Calculated properties

Calculations on the band of the bend of OH bonded to Si (mixed with the Si-O stretch of OH bonded to Si; 2 modes per cell) at the reacting site before the step O-HfCl3* + NH3 → O-HfCl2(NH2)* + HCl (earlier: HfCl4 binds at O-H and loses Cl as HCl) on α-cristobalite SiO2(101) surface with 4.9 single silanol groups per nm² (1.6 nm² per periodic cell) with rev-vdW-DF2 (remark: not checked against measurements) yield a per-cell infrared absorption intensity for light polarized normal to the surface of 91 km/mol.
Calculations on a t-HfO2 (001) slab in vacuum (P42/nmc, 6 cation layers) (hkl in the 3.6 × 3.6 × 5.2 Å cell setting, NH-for-O substitution at 1 per 25 Å² on each face) with LDA on r2SCAN+rVV10 geometries (remark: not checked against measurements; it may have no barrier to the lower form; sensitive to the arrangement of H; only metastable) yield an absolute vacuum-level difference between the two surfaces of 0.00 eV.
Calculations on an isolated neutral Sc–Xe atom pair (zero of energy at infinitely separated atoms, lowest electronic state obtained) with scalar-relativistic Hartree-Fock (remark: not checked against measurements) yield a pair potential V(r) at r = 1.2 Å of 96.33 eV, a pair potential V(r) at r = 1.3 Å of 69.72 eV, a pair potential V(r) at r = 1.4 Å of 50.80 eV, a pair potential V(r) at r = 1.5 Å of 37.40 eV, a pair potential V(r) at r = 1.6 Å of 27.44 eV and a pair potential V(r) at r = 1.8 Å of 14.87 eV.
With ωB97M-V//ωB97X-D3(BJ), we obtain for gaseous (CH3)2CS (remark: not checked against measurements) an AIE of 8.47 eV.